Simulation summary

Calculations on the Ge1 O4 Si1 (100) surface in #31 (thickness t = 8.4 Å) with GGA-PBE yield an ionization energy of 6.8 eV. With PBEsol+D3(BJ), we obtain for a sheet of Sb2Te3 in Pnma (1 layer) an ionization energy of 4.8 eV. With GGA-PBE, we obtain for the (001) surface of α-cristobalite SiO2 in P41212 (8.6 Å film) an ionization energy of 7.9 eV. In the lab, SiO2 (amorphous) shows an ionisation energy of 9.4 eV. Calculations on the Ge3 Sn1 (11-20) surface in #160 (4.2-Å-thick slab passivated with hydrogen) with revPBE+D3(BJ) yield an ionization energy of 4.9 eV.